Computed values

AlH3/Pt(111) was studied in optB88-vdW//rev-vdW-DF2 (remark: the same calculation in rev-vdW-DF2 missed its lab check on binding energies), where its harmonic free energy of adsorption at 10 Pa (200 °C) equals -2.09 eV, its harmonic free energy of adsorption at 10 Pa (300 °C) equals -1.84 eV and its harmonic free energy of adsorption at 10 Pa (400 °C) equals -1.61 eV.